{"compound": "TaNBr", "space_group": "Cmmm", "system": "at 16 GPa", "method": "GGA-PBE", "longest distance from Ta to its first shell of neighbours [Å]": 2.043, "change in volume [%]": -9.341}
{"compound": "Nb4N", "space_group": "Pm-3m", "method": "BLYP", "computed band gap [eV]": 0.00}
{"compound": "V2GeSi3", "space_group": "C2", "method": "r²SCAN", "mean distance from the V site to its 10 nearest neighbours [Å]": 2.604}
{"compound": "Cd5HgSe6", "space_group": "Cm", "system": "-1.2% uniaxial strain along [100]", "method": "GGA-PBEsol", "lattice constant a [Å]": 15.75, "lattice constant b [Å]": 4.333, "lattice constant c [Å]": 10.32, "density [g/cm³]": 6.048, "mean distance to the nearest neighbour [Å]": 2.636, "shortest distance from Se to its first shell of neighbours [Å]": 2.632}
{"compound": "Pb2ZrNbO6", "space_group": "P4mm", "method": "r²SCAN", "density of states within about 0.2 eV of the Fermi level [states/eV per atom]": 0.431}
{"compound": "CdHgCa2S4", "space_group": "P3m1", "method": "MACE-MPA-0 (machine-learned potential)", "lowest optical phonon at the zone centre (negative if imaginary) [cm⁻¹]": 15.74}
{"compound": "BaCl2 (barium chloride)", "space_group": "P-62m", "system": "-3% uniaxial strain along [0001]", "method": "GGA-PBE", "energy relative to the unstrained cell [meV/atom]": 3.462, "uniaxial stress, positive in tension [GPa]": -1.111}
{"compound": "Ge3Sn", "space_group": "R3m", "system": "+1.5% uniaxial strain along [11-20]", "method": "GGA-PBE", "lattice constant c [Å]": 20.76, "density [g/cm³]": 5.143, "mean distance to the nearest neighbour [Å]": 2.549, "shortest distance from Ge to its first shell of neighbours [Å]": 2.497, "longest distance from Ge to its first shell of neighbours [Å]": 2.689, "mean transverse strain [%]": -0.339}
{"compound": "HfZr3Se8", "space_group": "P-3m1", "system": "+1.6% biaxial strain in the (0001) plane, other dimensions held", "method": "HSE06+D3(BJ)-ATM", "remark": "doubtful: the step to a band edge, which was taken from another method's bands, may not hold here", "computed band gap [eV]": 0.79}
{"compound": "BaPbOS", "space_group": "R3m", "system": "+2% uniaxial strain along [0001], other dimensions held", "method": "MACE-MPA-0 (machine-learned potential)", "energy relative to the unstrained cell [meV/atom]": 1.856, "uniaxial stress, positive in tension [GPa]": 1.152}
{"compound": "SiGe", "space_group": "Cm", "method": "Tersoff (force field)", "shear modulus (Hill average) [GPa]": 55.78, "Young's modulus (Hill average) [GPa]": 137.7}
{"compound": "ZnSnS2", "space_group": "Pmm2", "method": "GGA-PBEsol", "remark": "without LO-TO splitting", "highest zone-center phonon frequency [cm-1]": 228}
{"compound": "SnGa2O4", "space_group": "Ama2", "method": "GGA-PBEsol", "formation energy [eV/atom]": -1.71}
{"compound": "Cd3Hg5S8", "space_group": "P3m1", "method": "GGA-PBE", "volume [Å³/atom]": 26.0}
{"compound": "YSc2N3", "space_group": "I4/mmm", "system": "+0.8% biaxial strain in the (001) plane", "method": "r²SCAN", "energy relative to the unstrained cell [meV/atom]": 1.765, "mean in-plane stress, positive in tension [GPa]": 3.110}
{"compound": "Al5InP6", "space_group": "P31m", "method": "PET-OMAD-S (machine-learned potential)", "bulk modulus [GPa]": 79}
{"compound": "Ga3Al2As2Sb3", "space_group": "Imm2", "system": "+3.6% shear strain between [001] and [010]", "method": "HSE06@PBE", "computed smallest direct gap [eV]": 0.891}
{"compound": "FeI3O9", "space_group": "P63", "system": "+2.4% uniaxial strain along [0001]", "method": "SevenNet-0 (machine-learned potential)", "remark": "not the ground state", "volume [Å³/atom]": 15.9}
{"compound": "Ga3AlO6", "space_group": "Cm", "system": "-3.6% uniaxial strain along [010]", "method": "GGA-PBE", "energy relative to the unstrained cell [meV/atom]": 12.64, "uniaxial stress, positive in tension [GPa]": -10.64}
{"compound": "LaLuSe3", "space_group": "P21/m", "method": "r²SCAN", "remark": "doubtful: it includes the strain energy of another functional's geometry", "formation energy [eV/atom]": -2.18}
{"compound": "SnGeO4", "space_group": "P21/c", "method": "PET-MAD-S 1.6 (machine-learned potential)", "lowest optical phonon at the zone centre (negative if imaginary) [cm⁻¹]": 68.63}
{"compound": "HfTiGe2Si2", "space_group": "C2", "method": "r²SCAN", "lattice constant a [Å]": 5.018, "lattice constant b [Å]": 8.609, "lattice constant c [Å]": 5.074, "density [g/cm³]": 7.451, "mean distance to the nearest neighbour [Å]": 2.624, "β of the conventional cell [°]": 119.6}
{"compound": "SnWSe4", "system": "sheet", "method": "r²SCAN+rVV10", "remark": "doubtful", "work function [eV]": 5.50}
{"compound": "Sc2Al2As3N", "space_group": "I4/mmm", "method": "r²SCAN", "formation energy [eV/atom]": -0.95}
{"compound": "Au2CuSn3", "space_group": "Cm", "system": "-3% biaxial strain in the (010) plane, other dimensions held", "method": "r²SCAN", "mean in-plane stress, positive in tension [GPa]": -7.085}
{"compound": "SrCaTi2O6", "space_group": "Cmmm", "method": "r²SCAN", "lattice constant a [Å]": 7.660, "lattice constant b [Å]": 7.747, "lattice constant c [Å]": 3.909, "density [g/cm³]": 4.573, "mean distance to the nearest neighbour [Å]": 2.066, "shortest distance from O to its first shell of neighbours [Å]": 1.936}
{"compound": "SrHfCO", "space_group": "P3m1", "method": "SCAN", "remark": "doubtful: it includes the strain energy of another functional's geometry", "formation energy [eV/atom]": -1.67}
{"compound": "CoPt2RuSi4", "space_group": "Pm", "system": "at 1.5 GPa", "method": "MACE-MPA-0 (machine-learned potential)", "volume [Å³/atom]": 14.0}
{"compound": "Co3NiSi8", "space_group": "R-3m", "system": "at 10 GPa", "method": "GGA-PBE", "lattice constant a [Å]": 3.730, "lattice constant c [Å]": 36.62, "density [g/cm³]": 5.195, "mean distance to the nearest neighbour [Å]": 2.265, "shortest distance from Si to its first shell of neighbours [Å]": 2.243, "longest distance from Si to its first shell of neighbours [Å]": 2.648}
{"compound": "Zn2SSe", "space_group": "Cm", "method": "PET-OMAD-S (machine-learned potential)", "volume [Å³/atom]": 20.8}
{"compound": "Cd3HgZn2Te6", "space_group": "P3m1", "system": "at 3 GPa", "method": "SCAN", "mean electron effective mass [m_e]": 0.06}
{"compound": "HfReS2Se2", "space_group": "P-6m2", "system": "+3.6% biaxial strain in the (0001) plane", "method": "MS2", "density of states within about 0.2 eV of the Fermi level [states/eV per atom]": 0.341}